According to r²SCAN, the (130) facet of O6Sc4Sr (space group No. 63) (terminated by Sr over half a layer of O and 2 O) has a tensile surface stress averaged over directions of 2.4 N/m.